Ac2CdTcO6 (space group No. 12) | r²SCAN shifted to the HSE06 gap | long-wavelength refractive index 2.15 | high-frequency relative permittivity 4.63 | refractive index n (λ = 589 nm) 2.21 | birefringence Δn at long wavelengths 0.031 | birefringence (λ = 589 nm) 0.032 | V-number 28
Y4Ni10Ga21 (space group No. 12) | DFT (r2SCAN) | formation energy per atom -0.5 eV/atom
HgCdBr3 (space group No. 12) | r²SCAN+rVV10 | density-of-states mass of conduction electrons 3.4 m_0 | conduction-band effective DOS at 300 K 1.6e+20 cm^-3 | energy separation to the next conduction band 0.78 eV | hole effective mass mp* 1.6 m_0 | density of states effective mass of holes 2.6 m_0 | hole effective density of states (Nv) at 300 K 1.1e+20 cm^-3
CsBe2AcF8 (space group No. 148) | r²SCAN shifted to the HSE06 gap | optical absorption edge at 1 μm⁻¹ (direct transitions only) 9.12 eV | calculated absorption onset relative to the band gap 0.51 eV | optical absorption edge at 10 μm⁻¹ (direct transitions only) 10.10 eV | α_dir(589 nm) 0.00 per μm | photovoltaic efficiency limit of a 0.5 μm film from direct optical transitions 0.0 %
SrScS2 (space group No. 166) | DFT (r2SCAN) | formation energy per atom -2.2 eV/atom
NaCeBr4 (space group No. 12) | r²SCAN+rVV10 | hole effective density of states (Nv) at 300 K 2.6e+21 cm^-3 | splitting between the top valence band and the next same-spin band 1.79 eV | E_VBM − E_VBM(opposite spin) 1.81 eV
MgW2Rh9 (space group No. 123) | DFT (r2SCAN) | volume 14 Å³ per atom
arsenopyrite-type FeAsTe | DFT (r2SCAN) | elastic constant C46 -21.9 GPa
BaGd2ZnO5 (space group No. 62) | DFT (r2SCAN) | largest sphere-integrated spin magnetisation 6.87 μB | energy of the lowest competing magnetic order relative to the lowest altermagnetic order -0.3 meV per magnetic atom
GdAl3(BO3)4 (GAB) (space group No. 5) | r²SCAN shifted to the HSE06 gap | optical absorption edge at 1 μm⁻¹ (direct transitions only) 7.18 eV | calculated absorption onset relative to the band gap 0.12 eV | optical absorption edge at 10 μm⁻¹ (direct transitions only) 9.33 eV | α_dir(589 nm) 0.00 per μm | photovoltaic efficiency limit of a 0.5 μm film from direct optical transitions 0.0 %
Dy2Te4SO14 (space group No. 2) | DFT (r2SCAN) | elastic constant C24 7.2 GPa | elastic constant C25 4.1 GPa | elastic constant C26 -0.4 GPa | elastic constant C34 15.3 GPa | elastic constant C35 5.5 GPa | elastic constant C36 5.6 GPa
Na2LiPaSe4 (space group No. 10) | r²SCAN+rVV10 | electric field gradient (EFG) Vzz at lithium nuclei 0.014 ×10²¹ V/m² | EFG asymmetry parameter η at the Li site 0.76 | magnitude of CQ(Li) 0.013 MHz | max. NQR freq. (Li) 0.007 MHz | electric field gradient (EFG) Vzz at protactinium nuclei -22.5 ×10²¹ V/m² | EFG asymmetry parameter η at the Pa site 0.79